Calculated properties

ωB97M-V//ωB97X-D3(BJ) predicts that gaseous CrH (name: chromium monohydride) (remark: a ground state's spin is unsure; spin-contaminated) has a weight of Cr-centered 4s orbitals in the relaxed anion's excess-electron orbital of 63 %, a weight of H-centered 1s orbitals in the relaxed anion's excess-electron orbital of 12 %, an added-electron orbital character not attributable to occupied free-atom shells (geometry-optimized anion) of 23 % and an rms radius of the added electron's orbital at the anion equilibrium geometry of 2.9 angstrom.